First-principles data

Calculations on polar orthorhombic (Pca21) Hf0.5Zr0.5O2 with Ca on 3.12% of the cation sites and compensating vacancies on 1.56% of the O sites ((001) film at +2% biaxial strain, one quasi-random Zr16Hf15CaO63 cell, uniform polarization reversal through the tetragonal structure) with r²SCAN (remark: not checked against measurements; the tetragonal structure is no minimum here, so the path may pass by others) yield a total energy change on polarization reversal with the dopant configuration frozen of 12.4 meV per formula unit and a half the switched polarization along c of 39.4 μC cm⁻².
Calculations on ZrO2 (polar orthorhombic, No. 29) doped with Ga and Ta on 3.12% and 3.12% of the cation sites respectively (unstressed, a single quasi-random Zr30GaTaO64 supercell, uniform P reversal in which polar and spacer layers trade places) with LDA (remark: not checked against measurements) yield a total energy change on polarization reversal with the dopant configuration frozen of -1.1 meV per formula unit and a half the switched polarization along c of 54.3 μC cm⁻².
With LDA, we obtain for HfO2:Mg (Pca2₁, 3.12% cation-site substitution, 1.56% of O sites vacant for charge balance) ((111) film with εxx = εyy = -1% in the film plane, one Hf31MgO63 SQS supercell, homogeneous reversal, former spacer layers carrying the polarization afterwards and former polar layers acting as spacers) (remark: not checked against measurements) a total energy change on polarization reversal with the dopant configuration frozen of 24.5 meV per formula unit and a half the switched polarization along c of 55.5 μC cm⁻².
Calculations on Hf0.5Zr0.5O2:Mg (Pca2₁, 3.12% cation-site substitution, 1.56% of O sites vacant for charge balance) ((111) film with εxx = εyy = +3% in the film plane, one Zr16Hf15MgO63 SQS supercell, homogeneous reversal, former spacer layers carrying the polarization afterwards and former polar layers acting as spacers) with r2SCAN+rVV10 (remark: not checked against measurements) yield a total energy change on polarization reversal with the dopant configuration frozen of 8.8 meV per formula unit, a half the switched polarization along c of 40.5 μC cm⁻² and an out-of-plane spontaneous polarization of 22.8 μC cm⁻².
Calculations on Sn-doped, O-deficient polar orthorhombic Pca2_1 HfO2 with Sn on 3.12% of cation sites and uncompensated vacancies on 1.56% of O sites (unstressed, a single quasi-random Hf31SnO63 supercell, uniform P reversal in which polar and spacer layers trade places) with r²SCAN (remark: not checked against measurements) yield a total energy change on polarization reversal with the dopant configuration frozen of 19.3 meV per formula unit and a half the switched polarization along c of 49.3 μC cm⁻².
Calculations on ZrO2 (polar orthorhombic, No. 29) doped with In and Ta on 12.5% and 12.5% of the cation sites respectively (unstressed, a single quasi-random Zr24In4Ta4O64 supercell, uniform P reversal in which polar and spacer layers trade places) with r²SCAN (remark: not checked against measurements) yield a total energy change on polarization reversal with the dopant configuration frozen of 0.7 meV per formula unit and a half the switched polarization along c of 50.2 μC cm⁻².
With PBEsol, we obtain for polar orthorhombic (Pca21) HfO2 with Al on 6.25% of the cation sites and compensating vacancies on 1.56% of the O sites (stress-free, one quasi-random Hf30Al2O63 cell, uniform polarization reversal with the polar and spacer layers swapping roles) (remark: not checked against measurements) a total energy change on polarization reversal with the dopant configuration frozen of 22.9 meV per formula unit and a half the switched polarization along c of 45.7 μC cm⁻².
Calculations on Pca2₁ Hf0.5Zr0.5O2 with 6.25% Ge on the cation sites ((001) film with εxx = εyy = +2% in the film plane, one Hf15Zr15Ge2O64 SQS supercell, homogeneous reversal, former spacer layers carrying the polarization afterwards and former polar layers acting as spacers) with r2SCAN+rVV10 (remark: not checked against measurements) yield a total energy change on polarization reversal with the dopant configuration frozen of -0.3 meV per formula unit and a half the switched polarization along c of 35.1 μC cm⁻².
With LDA, we obtain for polar orthorhombic (Pca21) ZrO2 with Mn on 6.25% of the cation sites and compensating vacancies on 3.12% of the O sites (stress-free, one quasi-random Zr30Mn2O62 cell, uniform polarization reversal through the tetragonal structure) (remark: not checked against measurements) a total energy change on polarization reversal with the dopant configuration frozen of 16.1 meV per formula unit and a half the switched polarization along c of 47.5 μC cm⁻².
Calculations on Pca2₁ HfO2 with 6.25% C on the cation sites (zero stress, one Hf30C2O64 SQS supercell, coherent switching, oxygen moving across the cation planes, Pbcm pathway) with LDA (remark: not checked against measurements) yield a total energy change on polarization reversal with the dopant configuration frozen of 0.0 meV per formula unit and a half the switched polarization along c of 72.1 μC cm⁻².
With r2SCAN+rVV10, we obtain for polar orthorhombic (Pca21) HfO2 with Zr on 50% of the cation sites, with the dopants filling adjacent cation planes in turn, normal to the polar phase's b axis (stress-free, Hf16Zr16O64 cell, uniform polarization reversal with the polar and spacer layers swapping roles) (remark: not checked against measurements) a total energy change on polarization reversal with the dopant configuration frozen of 0.9 meV per formula unit and a half the switched polarization along c of 53.8 μC cm⁻².
With PBEsol, we obtain for HfO2:Sr (Pca2₁, 3.12% cation-site substitution, 1.56% of O sites vacant for charge balance) ((111) film with εxx = εyy = +1% in the film plane, one Hf31SrO63 SQS supercell, homogeneous reversal, former spacer layers carrying the polarization afterwards and former polar layers acting as spacers) (remark: not checked against measurements) a total energy change on polarization reversal with the dopant configuration frozen of 16.3 meV per formula unit and a half the switched polarization along c of 48.2 μC cm⁻².